crystal	symmetry	case	method	result
MnCo2O6	C2/m	-	PBE+D3(BJ)	cell parameter a 12.08 Å; b-axis lattice constant 2.841 Å; length of lattice vector c 5.534 Å; volumetric mass density 4.790 g/cm^3; average nearest-neighbor distance 1.882 Å; β angle of the conventional unit cell 101.2 °
TiSiC2	P3m1	V substituting for Si (site 2 of 2), under +2% of biaxial strain in the (0001) plane (on the ordered crystal's own axes), 12.5% V	PBEsol	cell parameter a 3.242 Å; length of lattice vector c 10.37 Å; average bond length at the dopant site (4 nearest neighbors) 1.963 Å; volumetric strain based on volume per atom -0.611 %